- InYAl2N4 in P3m1, Ti_Al center (site 1 of 2), 1 in every 8, with +3% equibiaxial strain parallel to (0001) in the ordered crystal's frame: RS-DDH calculated gap between filled and empty levels 0.000 eV
- BaMgO2 (010) surface in Pnma, 6.9 Å thick film: GGA-PBEsol (remark: doubtful: the cells may differ in a second way, such as a distortion that only some of them made, so their differences needn't come from the stated change) mean distance to the nearest neighbour 2.064 Å, distance between the film's outermost nuclei 8.223 Å, shortest distance between two atoms 1.877 Å
- Ti5Nb5Mo2 in C2/m, neutral Ti vacancy (next to 3 Mo, 8 Nb and 3 Ti), 36-atom cell, from the pure elements: SevenNet-l3i5 (machine-learned potential) formation energy 1.9 eV
- La2CoNiO6 (11-20) surface in R-3, 8.1 Å thick film: GGA-PBEsol (remark: doubtful) surface energy 1.1 J/m²